Simulation summary

[r²SCAN] Ag solute at the Σ3 (111)[11̄0] STGB in fcc Rh, solute coverage of one atom per 0.75 nm² (remark: not checked against measurements; the host has moments that may be an artifact): free-surface segregation energy from a substitutional site in bulk Rh (negative if bound) (solute at its most stable site on either fracture surface) = -1.07 eV